pristine Ir(111) slab, band of the Si-H stretch of SiH bonded to three Ir (one mode per cell) at the reacting site after the step SiH3* → SiH2* + H* (earlier: SiH4 dissociates at its bond to H), 1.0 nm² cell
functional: PBEsol
remark: one H had left the Si atom beforehand, which the equation doesn't show; the product may have lower forms
mean length of the stretching bonds: 1.496 Å

gas-phase ligand exchange between Nb(CH3)F4 and Al(CH3)3 to form Nb(CH3)2F3 and Al(CH3)2F
functional: PW6B95-D3(BJ)//ωB97X-D3(BJ)
remark: not checked against measurements
reaction enthalpy at 298 K: -35.1 kJ/mol

HfZrO4 (space group Pc), La on Hf's site next to N on O's site, polar orthorhombic phase, Hf and Zr in alternate (001) planes, charge +1, spin 1/2, on the O site with 2 Hf and 2 Zr at a mean 2.19 Å, about C1 symmetry, nucleus: O with 1 N at 1.36 Å, 1 Hf at 2.27 Å and 2 Zr at 2.35 to 2.38 Å, 1.36 Å from the atom with the most spin
functional: HSE06
remark: this charge is never the stable one
net p spin on the atom (in its PAW sphere): 0.176 electrons

the aqueous oxidation of the Si-H bond of Si(SiH3)2(OH)-H (a cluster model of silicon) by H2O2 with HCl, 3 further explicit waters, etchant at 1 mol/L, its parts already together, multistep oxidation
functional: B3LYP-D4/C-PCM
remark: this method missed its lab check
Gibbs energy rise at 25 °C (between the two points that set ωB97M-V's barrier): 94.0 kJ/mol

one Al adatom on the Se-terminated face of free-standing Janus WSSe monolayer (2H phase)
functional: r2SCAN+rVV10
most stable charge with Fermi level in mid gap: 1 e

bare NiSi (010) substrate (Pnma axes, b < a, c), C atom (bonded to 3 H and C; one of 4 alike) of intact adsorbed Hf(NEtMe)4, coverage 0.44 per nm²
functional: PBEsol ΔSCF on r2SCAN+rVV10 geometries
remark: not checked against measurements; the thin slab distorts; the surface is metastable, as it has a lower form; a charge-transfer final state, so the main line may lie higher
core-level C 1s binding-energy shift (relative to C bonded to 3 H and C in gaseous Hf(NEtMe)4, after adding the adsorbate-free surface's work function): 0.61 eV

gaseous SnH2I, name: dihydridoiodotin
functional: binary-encounter-Bethe (BEB) theory on G0W0 levels//ωB97X-D3(BJ)
remark: not checked against measurements
total electron-impact ionization cross section at 10 eV: 0.288 Å²
total electron-impact ionization cross section at 12 eV: 1.50 Å²
total electron-impact ionization cross section at 15 eV: 3.76 Å²
total electron-impact ionization cross section at 20 eV: 6.66 Å²
total electron-impact ionization cross section at 30 eV: 9.81 Å²
total electron-impact ionization cross section at 50 eV: 11.2 Å²

diamond cubic silicon (space group Fd-3m), nearest-neighbor S_Si–Se_Si pair, net spin 0 μB at charge +2 and 1 μB at charge +1
functional: DD-r2SCAN
remark: such values missed their lab check
vertical emission energy if radiative (electron capture at charge +2): 0.42 eV
vertical photoionization energy (electron release from charge +1): 0.46 eV
vertical emission energy if radiative (hole capture at charge +1): 0.68 eV
vertical photoionization energy (hole release from charge +2): 0.73 eV

amorphous SiO2 with a surface F coverage of 4.1 nm⁻², etch step (*O)2SiF2 + CF3(g) → (*O)SiF2(CF3) + *O• (CF3• breaking the Si-O back bond, from the Si side), at a site with one Si that starts bonded to F at 1.56, F at 1.58, O at 1.60 and O at 1.61 Å, whose 1.61 Å bond breaks, 1.45 nm² cell
functional: r2SCAN+rVV10
remark: not checked against measurements; one patch of a glass that a learned potential made; one site of one small amorphous model; the surface is metastable, as it has a lower form
adsorption energy before reaction (negative if bound): -0.34 eV

vanadium on Mo's site beside O on Te's site in free-standing monolayer 2H-MoTe2
functional: HSE06
remark: such sites, shapes and spins missed their lab check
Bader charge of the V atom (charge 0): 1.28 e
distance from the O atom to its nearest neighbour, V (charge 0): 1.89 Å
Bader charge of the O atom (charge 0): -1.16 e
distance from the V atom to its nearest neighbour, O (charge -1): 1.98 Å
Bader charge of the V atom (charge -1): 1.25 e
distance from the O atom to its nearest neighbour, V (charge -1): 1.98 Å

SnF4(001), reaction Sn(tfac)2* + 2 F* → Sn vacancy + SnF2(tfac)2(g) (tfac = trifluoroacetylacetonate) at a top Sn atom (originally bonded to 6 F), 1.65 nm² cell
functional: ωB97M-V//r2SCAN+rVV10
remark: not checked against measurements
desorption energy of the etch product: 3.65 eV

SiO2 on pseudomorphic Si0.75Ge0.25(001) with the in-plane lattice constant of Si, Si dangling bond (backed by two Si and one Ge, a model of the Pb1 centre) near the interface, 1.0 Å into the Si0.75Ge0.25 from interface 1, total charge 0, reaction: Si-F + H2O → Si-OH + HF
functional: RPBE
remark: one path at one site in one model; not checked against measurements
reaction energy (final less initial state): 0.33 eV